{"compound": "NaSeO2F", "space_group": "P21/m, monoclinic", "method": "SOGGA11", "computed E_g^dir [eV]": 4.295}
{"compound": "Y3As2", "space_group": "R-3m", "method": "r2SCAN meta-GGA", "density [g/cc]": 4.938, "mean nearest-neighbor separation [Å]": 2.844, "lattice parameter along the a axis [Å]": 4.061, "c-axis length [Å]": 29.43, "average distance from the As site to its 6 nearest neighbors [Å]": 2.865}
{"compound": "C18H12N2Te2", "space_group": "C2", "method": "HSE06+D3(BJ)", "computed band-gap energy [eV]": 3.05}
{"compound": "Zn2Cd2S2SeTe", "space_group": "C2", "method": "HSE06 hybrid DFT", "computed band-gap energy [eV]": 2.00}
{"compound": "potassium tetrachloroaurate (KAuCl4)", "space_group": "P21/c, monoclinic", "method": "r2SCAN meta-GGA", "effective mass of electrons [m_0]": 0.92}
{"compound": "In2Ga3As2Bi3", "space_group": "Imm2, orthorhombic", "system": "+1.5% biaxial strain in the (001) plane", "method": "r2SCAN meta-GGA", "average volume per atom [A^3/atom]": 31.0}
{"compound": "CuAl2O4", "space_group": "Fd-3m", "system": "at 9 GPa", "method": "r2SCAN meta-GGA", "lattice parameter along the a axis [Å]": 7.966, "density [g/cc]": 4.771, "mean nearest-neighbor separation [Å]": 1.890, "min. O–1NN distance [Å]": 1.886, "longest center-to-vertex distance in the O coordination polyhedron [Å]": 1.919, "volume change [%]": -3.882, "measured": "CuAl2O4 (H1_1 (spinel type), Fd-3m) at ambient pressure: a = 8.09 Å (diffraction); CuAl2O4 (spinel, Fd-3m) at ambient pressure: density = 4.55 g/cm³ (X-ray density)"}
{"compound": "NaInHfF6", "space_group": "P312, trigonal", "system": "+1% biaxial strain in the (10-10) plane", "method": "BLYP", "effective mass of electrons [m_0]": 0.75}
{"compound": "Cd2Hg2Te3S", "space_group": "P1, triclinic", "system": "-2% uniaxial strain along [001]", "method": "Stillinger-Weber (force field)", "average volume per atom [A^3/atom]": 31.2}
{"compound": "TiNbNi2Zn2", "space_group": "P-3m1", "system": "+1.5% biaxial strain in the (0001) plane", "method": "SevenNet-l3i5 (machine-learned potential)", "average volume per atom [A^3/atom]": 14.2}
{"compound": "C14H10Br2", "space_group": "P21/c, monoclinic", "system": "at 1.5 GPa", "method": "HSE06+D3", "lattice parameter along the a axis [Å]": 5.429, "cell parameter along the b axis [Å]": 16.25, "c-axis length [Å]": 6.947, "density [g/cc]": 2.083, "mean nearest-neighbor separation [Å]": 1.187, "min. Br–1NN distance [Å]": 1.898}
{"compound": "PtPd2Au", "space_group": "P4/mmm, tetragonal", "system": "+1% biaxial strain in the (001) plane", "method": "EAM (force field)", "average volume per atom [A^3/atom]": 15.4}
{"compound": "ScTiRu6B", "space_group": "P42/mmc, tetragonal", "method": "r2SCAN meta-GGA", "average volume per atom [A^3/atom]": 13.9}
{"compound": "Mn2B2Ga", "space_group": "Cmmm, orthorhombic", "method": "PET-OMat-S (machine-learned potential)", "remark": "without LO-TO splitting", "highest-frequency Γ mode without LO–TO splitting [cm⁻¹]": 893}
{"compound": "La2BiTe", "space_group": "Cmme, orthorhombic", "method": "optB86b-vdW", "remark": "doubtful: it includes the strain energy of another functional's geometry", "formation energy [eV atom⁻¹]": -1.37}
{"compound": "VPt2S6", "space_group": "P-3m1", "method": "rev-vdW-DF2", "average volume per atom [A^3/atom]": 18.2}